fluorite-type AuGa2, (1 1 0) slab, 6.6 Å thick
functional: PBE
work function: 4.28 eV